formula  system  functional  remark  adsorption Gibbs free energy ΔG_ads(T, p) at T = 200 °C and p = 10 Pa, harmonic approximation [eV]  adsorption Gibbs free energy ΔG_ads(T, p) at T = 300 °C and p = 10 Pa, harmonic approximation [eV]  adsorption Gibbs free energy ΔG_ads(T, p) at T = 400 °C and p = 10 Pa, harmonic approximation [eV]
AlCl₃ adsorbed on the Al-terminated θ-CuAl₂(001) surface  -  optB88-vdW//rev-vdW-DF2  the same calculation in rev-vdW-DF2 missed its lab check on binding energies  -0.68  -0.44  -0.20
H₂O₂ on the (111) surface of iridium  -  r2SCAN+rVV10//rev-vdW-DF2  the same calculation in rev-vdW-DF2 missed its lab check on binding energies  0.28  0.51  0.73
surface-bound Zn(C₂H₅)(hfacac) on Cu(111)  hfac: hexafluoroacetylacetonate  rev-vdW-DF2  this method missed its lab check on binding energies  0.26  0.54  0.82
Mo(PF3)6 adsorbed on Si-terminated tetragonal MoSi2(112)  -  r2SCAN+rVV10//rev-vdW-DF2  the same calculation in rev-vdW-DF2 missed its lab check on binding energies  0.81  1.10  1.39
Al(CH3CH(CH2)CH3)2(CH2CHCH2) adsorbed on Al/Ir-terminated IrAl(110)  -  r2SCAN+rVV10//rev-vdW-DF2  the same calculation in rev-vdW-DF2 missed its lab check on binding energies; a pose with a barely broken bond is lower; some starts fell apart, so it may be short-lived  -1.74  -1.40  -1.07
cyclo[CH₂CH₂CH₂CH₂CH₂] surface species on ruthenium (0001)  -  rev-vdW-DF2  this method missed its lab check on binding energies  0.52  0.76  1.00
SiF(CH₃)₃ on the (110) surface of molybdenum  -  r2SCAN+rVV10//rev-vdW-DF2  the same calculation in rev-vdW-DF2 missed its lab check on binding energies  0.48  0.71  0.94
SiBr₃N(CH₃)₂ on the Si-terminated (110) surface of Mo₅Si₃  -  optB88-vdW//rev-vdW-DF2  the same calculation in rev-vdW-DF2 missed its lab check on binding energies  0.60  0.89  1.17
HCHO on the Si-terminated (10-12) surface of TaSi₂  -  rev-vdW-DF2  this method missed its lab check on binding energies; the surface itself rearranges  -0.62  -0.35  -0.09
H₂O on the N/Ti-terminated (100) surface of TiN  -  rev-vdW-DF2  this method missed its lab check on binding energies  0.49  0.71  0.92
SiCl2I2 adsorbed on Si-terminated C49-TiSi2(021) (axes a < c < b)  -  optB88-vdW//rev-vdW-DF2  the same calculation in rev-vdW-DF2 missed its lab check on binding energies  0.61  0.86  1.11
SiCl₃I on the Ni/Si-terminated (111) surface of NiSi  -  optB88-vdW//rev-vdW-DF2  the same calculation in rev-vdW-DF2 missed its lab check on binding energies  0.61  0.86  1.11